bare AlN(101̄0) slab, etch step *AlCl + HCl(g) → *AlCl-Cl + H (on 1 N) (HCl splitting its H-Cl bond; once the site has reacted with 1 HCl), 0.93 nm² cell by HSE06-D3(BJ)//r2SCAN+rVV10 (remark: not checked against measurements; a barrierless path may exist; a higher saddle may lie on the way; the saddle covers only a later part of the step) => energy barrier measured from the path's initial state 0.36 eV, E(TS) − E(separated reactants) -2.90 eV
clean C54-TiSi₂(001) surface, reaction Hf(NEtMe)4 → Hf(NEtMe)3* + NEtMe* (with further changes of bonds; Hf(NEtMe)4 = tetrakis(ethylmethylamido)hafnium), 1.57 nm² cell by rev-vdW-DF2//r2SCAN+rVV10 (remark: r2SCAN+rVV10 missed its lab check on barriers; includes a rearrangement of the surface; its electronic state is in doubt; other bonds change too; the saddle may be that of another motion; the slab has a lower form) => energy barrier with respect to the adsorbed state 0.46 eV
dried non-crystalline SiO₂ featuring exposed, strained Si sites and free OH groups at an areal density of 1.4 nm⁻², reaction aniline → NHPh* + H* (by N-H scission, opening one of the surface's Si-O bonds), 1.45 nm² cell by ωB97M-V//r2SCAN+rVV10 (remark: r2SCAN+rVV10 missed its lab check on barriers; one patch of a glass that a learned potential made; the slab has a lower form) => energy barrier with respect to the adsorbed state 0.75 eV, apparent barrier (transition state vs. separated reactants) -1.11 eV
H-passivated Si(100)-2×1 with each dimer atom bonded to one H, reaction Si-H* + BuPO3H2 → Si-O2P(OH)Bu* + H2 (BuPO3H2 = butylphosphonic acid), 1.18 nm² cell by optB88-vdW//r2SCAN+rVV10 (remark: r2SCAN+rVV10 missed its lab check on barriers) => energy barrier with respect to the adsorbed state 0.88 eV, apparent barrier (transition state vs. separated reactants) 0.04 eV
Si₀.₅Ge₀.₅(100)-(2×1) slab with one H adsorbed on each atom of the surface dimers, reaction PCl3 → PCl2* + Cl* (opening one of the surface's Si-Ge bonds), 1.22 nm² cell by HSE06-D3(BJ)//r2SCAN+rVV10 (remark: r2SCAN+rVV10 missed its lab check on barriers; a lower path may exist; one random arrangement of the alloy) => energy barrier with respect to the adsorbed state 1.36 eV, apparent barrier (transition state vs. separated reactants) 0.87 eV
OH-terminated amorphous HfO₂ (6.7 OH nm⁻²), reaction [C6H6N]* + Hf(MeCp)2Me2 → Me* + [C6H6N]Hf(MeCp)2Me (Hf(MeCp)2Me2 = dimethylbis(methylcyclopentadienyl)hafnium) at a full inhibitor layer of aniline (bound by aniline + OH* → C6H6N* + H2O; 4.2 per nm²), 1.19 nm² cell by r2SCAN+rVV10 (remark: not checked against measurements; a higher saddle may lie on the way; crowded by its periodic images; from a constrained structure, not a true saddle; one patch of a glass that a learned potential made) => energy barrier with respect to the adsorbed state 2.29 eV
β-Si₃N₄(0001) slab carrying 6.0 OH and 6.0 NH surface groups per nm², reaction O-H* + MoCp2H2 → O-MoH(C5H5)2* + H2 (MoCp2H2 = bis(cyclopentadienyl)dihydridomolybdenum), 1.50 nm² cell by optB88-vdW//r2SCAN+rVV10 (remark: r2SCAN+rVV10 missed its lab check on barriers; the slab has a lower form) => energy barrier with respect to the adsorbed state 1.52 eV, apparent barrier (transition state vs. separated reactants) 0.56 eV
clean Ge(001)-(2×1), reaction PH3(g) → PH2* + H* (dissociative adsorption; PH2 goes to the Ge atom and H to the Sn atom) at the two atoms of one dimer (bare Ge and bare Sn), 2.56 nm² cell by r2SCAN+rVV10 (remark: this method missed its lab check on barriers) => activation energy with respect to the adsorbed reactant 1.10 eV, apparent activation energy (TS relative to the separated reactants) 0.01 eV, reverse reaction barrier 1.21 eV
clean (110) facet of Mo, reaction AlMe3 → AlMe2* + Me* (AlMe3 = trimethylaluminium), 1.12 nm² cell by optB88-vdW//r2SCAN+rVV10 (remark: r2SCAN+rVV10 missed its lab check on barriers; a lower path may exist; a lower, reacted state exists) => energy barrier with respect to the adsorbed state 0.03 eV
hydrogen-passivated Ge(100)-2×1 surface with one hydrogen atom on each dimer atom, etch step (*Ge)2(*GeH)GeH + HBr(g) → (*Ge)2GeHBr + *GeH2 (HBr breaking the Ge-Ge dimer bond), 1.28 nm² cell by HSE06-D3(BJ)//r2SCAN+rVV10 with a ωB97M-V cluster correction (remark: r2SCAN+rVV10 missed its lab check on barriers; a lower path may exist) => reaction barrier measured from the adsorbed initial state 1.40 eV, E(TS) − E(separated reactants) 1.23 eV, activation energy of the reverse reaction 2.01 eV, overall E_a (max. rise from any state to a later state) 1.40 eV
native oxide of tungsten, modeled as amorphous WO₃ with 4.1 OH per nm², reaction Mo(C6H6)2 → Mo(C6H6)* + C6H6, 1.46 nm² cell by HSE06-D3(BJ)//r2SCAN+rVV10 (remark: r2SCAN+rVV10 missed its lab check on barriers; a lower path may exist; an electron probably moves on adsorption; from a constrained structure, not a true saddle; its electronic state is in doubt; may be too low, as electrons probably enter the slab's coarsely sampled conduction band; one patch of a glass that a learned potential made; the adsorbed molecule is an ion) => energy barrier with respect to the adsorbed state 1.42 eV
bare Ir(111), reaction SiH4 → SiH3* + H* (dissociative adsorption), 1.02 nm² cell by r2SCAN+rVV10 (remark: this method missed its lab check on barriers; no saddle was found) => activation barrier from the start of the path 0.00 eV
clean (0001) facet of Ru, reaction C2H3O2* + H2O → AcOH + OH* at a full inhibitor layer of acetic acid (bound by AcOH → C2H3O2* + ½ H2; 7.6 per nm²), 1.57 nm² cell by RPBE//r2SCAN+rVV10 (remark: r2SCAN+rVV10 missed its lab check on layers' densities and losses; includes a rearrangement of the surface) => energy barrier with respect to the adsorbed state 1.01 eV
bare CoSi2(111), ending in a Si-Co-Si trilayer, etch step XeF2(g) → F (on 1 Si) + XeF (on 1 Si) (XeF2 breaking its Xe-F bond), 1.10 nm² cell by r2SCAN+rVV10 (remark: not checked against measurements; no saddle was found) => activation barrier relative to the initial state 0.00 eV
otherwise clean Si₀.₇₅Ge₀.₂₅(001)-(2×1) coherently strained to Si (−1.0% strain), reaction H* + H* → H2(g) (recombinative desorption) at the two atoms of one dimer (Si-H and Ge-H), 2.36 nm² cell by rev-vdW-DF2//r2SCAN+rVV10 (remark: r2SCAN+rVV10 missed its lab check on barriers; a higher saddle may lie on the way; one random arrangement of the alloy; other bonds change too; the surface rearranged as it relaxed) => barrier height 1.80 eV, reverse barrier height with respect to the products in their adsorbed state 0.61 eV
fluorinated bixbyite In₂O₃(111) with 10.1 F/nm², etch step *InF4 + *O + HF(g) + HF(g) → *InF4-F + *O-H + HF(g) (HF splitting its H-F bond over InF4 and O, with a second HF as the proton's relay), 1.78 nm² cell by ωB97M-V//r2SCAN+rVV10 (remark: not checked against measurements; a barrierless path may exist; a higher saddle may lie on the way; other bonds change too; the saddle covers only a later part of the step; the saddle may be that of another motion; the surface has many forms, and lower ones may exist) => reaction barrier with respect to the adsorbed reactant 0.57 eV, overall energy barrier, desorption included (largest energy rise from any state to any later state) 1.06 eV
clean (110) facet of W, reaction Ta(NtBu)(NMe2)3 → C10H26N4Ta* + H* (by C-H scission; Ta(NtBu)(NMe2)3 = (tert-butylimido)tris(dimethylamido)tantalum), 1.13 nm² cell by rev-vdW-DF2//r2SCAN+rVV10 (remark: r2SCAN+rVV10 missed its lab check on barriers) => energy barrier with respect to the adsorbed state 0.61 eV, apparent barrier (transition state vs. separated reactants) -3.38 eV
bare Cu(111), reaction SiH(NMe2)3 → SiH(NMe2)2* + NMe2* (SiH(NMe2)3 = tris(dimethylamino)silane), 0.88 nm² cell by rev-vdW-DF2//r2SCAN+rVV10 (remark: r2SCAN+rVV10 missed its lab check on barriers) => energy barrier with respect to the adsorbed state 1.00 eV, apparent barrier (transition state vs. separated reactants) 0.25 eV
clean GaN (112̄0), reaction Mg(C5H5)2(g) → MgC5H5* + C5H5* (dissociative adsorption; MgC5H5 goes to the Ga atom and C5H5 to the N atom) at two top atoms that surface each other across a trough (bare Ga and bare N), 1.14 nm² cell by HSE06-D3(BJ)//r2SCAN+rVV10 (remark: r2SCAN+rVV10 missed its lab check on barriers; a higher saddle may lie on the way; a lower path may exist; crowded by its periodic images; one fragment hasn't reached its own site; the saddle covers only a later part of the step) => activation energy with respect to the adsorbed reactant 2.93 eV, apparent activation energy (TS relative to the separated reactants) 0.82 eV, reverse reaction barrier 1.79 eV, energetic span of the reaction path (largest rise from any state to a later one) 2.93 eV
biaxially strained (−3.0%) clean Si(001)-(2×1), reaction P (second layer) + Si (top layer) → P (top layer) + Si (second layer) (direct exchange between the top two layers; the two bonded atoms swap places directly, with no adatom or vacancy to help), 2.22 nm² cell by RPBE//r2SCAN+rVV10 (remark: not checked against measurements) => barrier height 1.07 eV, reverse reaction barrier 1.68 eV
otherwise H-covered GaN(0001), with one Sc atom in the nearest like top site that isn't bonded to the site, reaction CH3* + H* → CH4(g) (recombinative desorption) at two neighbouring top atoms (Ga-CH3 and Ga-H), H on three top atoms in four, 1.05 nm² cell by r2SCAN+rVV10 (remark: this method missed its lab check on barriers; the surface rearranged as it relaxed) => barrier height 3.59 eV, reverse barrier height with respect to the products in their adsorbed state 0.51 eV
InP(100)-(2×2), ending in P dimers with one H each, etch step *In + *PH + HF(g) + H2O(g) → *In-F + *PH-H + H2O(g) (HF splitting its H-F bond over In and PH, with H2O as the proton's relay), 1.39 nm² cell by HSE06-D3(BJ)//r2SCAN+rVV10 (remark: not checked against measurements) => reaction barrier with respect to the adsorbed reactant 0.99 eV, energy of the transition state relative to the isolated reactants -0.01 eV, energy barrier of the back reaction from the adsorbed products 0.79 eV
amorphous Ta2O5 with 4.7 OH per nm², reaction O-H* + hexyne → O-(hexyne·H)* (hexyne = 3-hexyne), 1.27 nm² cell by HSE06-D3(BJ)//r2SCAN+rVV10 (remark: r2SCAN+rVV10 missed its lab check on barriers; a lower path may exist; one patch of a glass that a learned potential made; the saddle may be that of another motion; the slab has a lower form) => energy barrier with respect to the adsorbed state 1.66 eV, apparent barrier (transition state vs. separated reactants) 0.54 eV
bare TiN(100), reaction [C4H9S]* + W(CO)6 → [C4H9S]W(CO)5* + CO at a full inhibitor layer of butanethiol (bound by BuSH → C4H9S* + ½ H2; 5.6 per nm²), 1.78 nm² cell by r2SCAN+rVV10 (remark: not checked against measurements; from a constrained structure, not a true saddle; its electronic state is in doubt; the reference layer relaxed to a lower form) => energy barrier with respect to the adsorbed state 5.05 eV